Simulation summary

crystal, functional, "Δ‡S at 298 K and 1 bar (singlet PES, referenced to separated reactants) [J/(mol K)]", ZPVE term in the enthalpy barrier for the singlet channel with respect to infinitely separated reactants [kJ mol⁻¹]
the gas-phase silylation MoOF4 + SiH2Cl2 → MoO(SiHCl2)F3 + HF, ωB97X-D3(BJ) (ωB97X-V for some structures), -151.8, -4.9
gas-phase proton-transfer reaction Ti(OH)3I + H2O → Ti(OH)4 + HI, ωB97X-D3(BJ), -151.4, -6.4
gas-phase addition WOF4 + SiH3N(CH3)2 → W(N(CH3)2)(SiH3O)F4, ωB97X-D3(BJ), -199.9, 8.9
the gas-phase protolysis Si(NH2)(OCH3)3 + NH3 → Si(NH2)2(OCH3)2 + CH3OH, ωB97X-D3(BJ), -182.0, 3.3